First-principles data

RPBE//rev-vdW-DF2 gives the surface step CH₃C(C)C(CH₂)CH₂* + O* → CH₃C(C)C(CH)CH₂* + OH* on the (101̄5) face of ruthenium (remark: not checked against measurements) a reaction energy for separately adsorbed reactants and products of 0.67 eV.
optB88-vdW//rev-vdW-DF2 gives the reaction CH3CH2C(O)CHCHCCH* + O* → CH3CHC(O)CHCHCCH* + OH* on Mo(110) (remark: not checked against measurements) a reaction energy for separately adsorbed reactants and products of 0.82 eV.
optB88-vdW//r²SCAN+rVV10 predicts that the reaction O-H* + MoCl5 → O-MoCl4* + HCl at a full inhibitor layer of tris(dimethylamino)(methyl)silane (bound by SiMe(NMe2)3 + H* → SiC5H15N2* + C2H7N; 1.4 per nm²) on amorphous SiO2 with 4.1 OH per nm² (1.45 nm² cell) (remark: not checked against measurements; one patch of a glass that a learned potential made; the slab has a lower form) has an overall reaction energy, separated reactants to separated products of -0.36 eV.
r²SCAN+rVV10//rev-vdW-DF2 predicts that the dissociation of adsorbed CF₃C(O)CC(CF₃)O into adsorbed CF₂C(O)CC(CF₃)O and F on Ir(211) (remark: not checked against measurements) has a reaction energy for separately adsorbed reactants and products of -0.38 eV.
rev-vdW-DF2 gives the reaction CHC(C)OH* → CHC(C)O* + H* on Rh(211) (remark: not checked against measurements) a reaction energy for separately adsorbed reactants and products of 0.17 eV.